DFT results

MgCd3SeTe3 (R3m); PBEsol (remark: without LO-TO splitting); highest optical phonon frequency at Γ: 249 cm-1
PdB (I4/mmm); rev-vdW-DF2; average volume per atom: 13.6 Å3/atom